compound & space group & theory & remark & bulk modulus [GPa] \\
\hline
ordered In₀.₇₅Ga₀.₂₅P₀.₇₅Sb₀.₂₅ & Amm2 & DFT (PBEsol) & - & 62 \\
ordered Si₀.₅Ge₀.₅SbSe₃ & R3 & rev-vdW-DF2 & - & 28 \\
Pb₄Ir₃CoNb₄ & P-43m & HSE06 hybrid DFT & - & 174 \\
Pb₂Na₂S₃ & C2/m & HSE06 hybrid DFT & - & 25 \\
Ga7BAs4Sb4 & Amm2 & DFT (PBEsol) & - & 63 \\
CdRbSbBr₂Cl₄ & C2 & DFT (PBEsol) & - & 13 \\
Mg3TiRh4 & R-3m & PET-OMAD-S (machine-learned potential) & - & 140 \\
CuCo₂Sc₄ & R-3m & DFT (PBEsol) & - & 99 \\
CuBiSF2 & Cmcm & DFT (PBEsol) & - & 48 \\
K6Na6Bi3Sb & Cm & PET-OMat-S (machine-learned potential) & - & 12 \\
Cu4Pt4Au & Imm2 & EAM (force field) & - & 190 \\
V3PtN & C2/m & DFT (PBEsol) & - & 258 \\
Lu₄SO₇ & Cm & r2SCAN meta-GGA & - & 133 \\
Li2CaBr4 & C2/m & PET-OMat-S (machine-learned potential) & - & 16 \\
Ru₂BaO₈ & C2/m & MACE-MPA-0 (machine-learned potential) & - & 25 \\
LuYCl₆ & Fm-3m & PET-MAD-S 1.6 (machine-learned potential) & - & 38 \\
Ru3CuAl2 & P-3m1 & SevenNet-0 (machine-learned potential) & - & 187 \\
Ba4Rh2AgAuN2 & I4/mmm & HSE06 hybrid DFT & - & 61 \\
Cu₃TiTa₃ & P-6m2 & EAM (force field) & - & 127 \\
ordered ScZrSe₁.₅S₁.₅ & Pm & SevenNet-0 (machine-learned potential) & - & 32 \\
V2NiCu & P4/mmm & DFT (PBEsol) & - & 206 \\
Sc₂Se₂Te & Immm & DFT (PBEsol) & - & 45 \\
AlCu₄Ti & Cmmm & PET-MAD-S 1.6 (machine-learned potential) & - & 140 \\
wurtzite-stannite ZnAg₂SiS₄ & - & PET-OMat-S+D3(BJ) (machine-learned potential) & - & 67 \\
CsNa5Bi2 & P3m1 & DFT (PBEsol) & - & 13 \\
ordered NaCdAs₀.₇₅P₀.₂₅ & P-43m & DFT (PBEsol) & - & 46 \\
PdV₂ & P4/nmm & DFT (PBEsol) & - & 201 \\
Li₂HOCl & P4mm & SevenNet-l3i5+D3(BJ) (machine-learned potential) & - & 41 \\
RbLaTl2Br6 & R3 & rVV10 & doubtful: it relaxed to a cell whose proportions differ from the given one's by over 8% & 12 \\
GaSc₂YO & Cmcm & r2SCAN meta-GGA & - & 94 \\
ScY₂C & C2/c & PET-OMAD-S (machine-learned potential) & - & 57 \\
GaIr₃Hf₃Ge₂ & P-62m & PET-OMAD-S (machine-learned potential) & - & 192 \\